Simulation summary

compound & space group & theory & mass per unit volume [g/cm3] & decomposition energy ΔE$_d$ (compound minus competing phases) [meV per atom] & E$_{coh}$ per atom [eV per atom] & density of states at the Fermi level [per eV per atom] \\
\hline
ScCoC$_2$ & #129 & r2SCAN & 5.31 & 9 & 6.34 & 0.11 \\
SrIn$_2$ & #194 & r2SCAN & 5.90 & -101 & 2.82 & 0.11 \\